Computed values

crystal & space group & case & functional & remark & result & experiment \\
\hline
GeSiO4 & P21/c, no. 14 & (001) face, 9.3 Å thick & PBEsol & - & surface energy σ 1.81 J/m² & - \\
HfSe2 & - & 2D form, biaxially strained in-plane by +1% & PBEsol & - & ionisation energy 5.56 eV & - \\
PdAuSn8 & C2, no. 5 & neutral H interstitial, 30-atom cell, chemical potentials of the pure elements & r2SCAN & doubtful: it includes the strain energy of another functional's geometry & formation energy E_f 0.55 eV & - \\
AuCu3 & P-6m2, no. 187 & - & EAM (force field) & - & C44 22.55 GPa & - \\
hexagonal GaP & - & (10-10) face, 13.3 Å thick & r2SCAN & - & nearest-neighbor distance averaged over all atoms 2.323 Å; extent of the slab's atomic coordinates along the surface normal 11.49 Å; shortest interatomic distance 2.244 Å & - \\
PtNiGe2 & Pmn21, no. 31 & (100) face, 5.4 Å thick & PBEsol & - & WF 4.65 eV & - \\
Cu2AlGaSe4 & I-4 & Bi substituting for Se, 1 in 16 & PBE+D3(BJ) & doubtful: it includes the strain energy of another functional's geometry & substitutional energy 2.26 eV & - \\
ZnCdTe2 & P-4m2, no. 115 & - & Stillinger-Weber (force field) & - & volume 31.1 A^3/atom & - \\
TaAl3 & - & (100) thin film, around 8 Å in thickness & PBE & - & a-axis lattice constant 3.859 Å; lattice parameter b 8.568 Å; nearest-neighbor distance averaged over all atoms 2.715 Å; thickness excluding van der Waals radii 5.895 Å & - \\
Hf3ZrC2N2 & I4/mmm, no. 139 & substitutional O on the N site, sublattice concentration 1/8 & r2SCAN & - & substitutional energy -1.54 eV & - \\
TaSn2S5Se & - & neutral vacancy on the Sn sublattice in a sheet, 36-atom cell, chemical potentials of the pure elements & PET-MAD-S 1.6 (machine-learned potential) & - & formation energy E_f 2.58 eV & - \\
fcc Sn & - & (111) face, 13.7 Å thick & PBE & - & computed energy band gap 0.00 eV & bulk Sn (α, Fd-3m): band gap = 0.0 eV (300 K) \\
Ni3PdSi4 & Pm & - & PBE & - & density of states within about 0.4 eV of the Fermi energy 0.304 states/eV per atom & - \\
NbSiC2 & P3m1, no. 156 & substitutional N on the C site (next to 3 Nb and 1 Si), 25% N substitution & optB88-vdW & - & density of states within about 0.4 eV of the Fermi energy 0.407 states/eV per atom & - \\
Ge2Si & P3m1 & (11-20) surface, 4.0 Å film, hydrogen-capped & HSE06@PBE & - & CBM depth below vacuum 2.56 eV & - \\
SrPbZrTiO6 & I-4, no. 82 & (100) face, 5.7 Å thick & MACE-MPA-0 (machine-learned potential) & - & surface energy σ 0.63 J/m² & - \\
wurtzite BP & P63mc, no. 186 & (11-20) face, 4.7 Å thick & LDA & - & CBM depth below vacuum 5.82 eV & - \\
akimotoite (MgSiO3) & - & (0001) face, 18.3 Å thick & TPSS & doubtful: it includes the strain energy of another functional's geometry & surface energy σ 1.02 J/m² & - \\
TiNbRu2 & Fm-3m, no. 225 & (110) face, 6.6 Å thick & PET-OMat-S (machine-learned potential) & - & surface energy σ 2.13 J/m² & - \\
Cd3SSeTe & Imm2, no. 44 & (010) face, 6.6 Å thick & HSE06@PBE & - & computed energy band gap 1.91 eV & - \\
GeSi5N8 & Pm, no. 6 & neutral vacancy on the Si sublattice (site 3 of 5), 28-atom cell, chemical potentials of the pure elements & PBEsol & - & formation energy E_f 11.76 eV & - \\
CuZnO2 & P3m1, no. 156 & - & r2SCAN & - & a-axis lattice constant 3.193 Å; c-axis length 5.258 Å & - \\
Ni3Fe & I4/mmm, no. 139 & (100) face, 3.5 Å thick & PBE & - & density of states within about 0.2 eV of the Fermi energy 1.300 states/eV per atom; spin polarization P close to the Fermi level -65.56 %; max. atomic spin moment ms 3.011 μB & - \\
Fe & Fm-3m, no. 225 & (110) face, 12.0 Å thick & MEAM (force field) & - & surface energy σ 2.35 J/m² & Fe (phase not stated): mean surface energy = 1.95 J/m² (solid-vapor surface) \\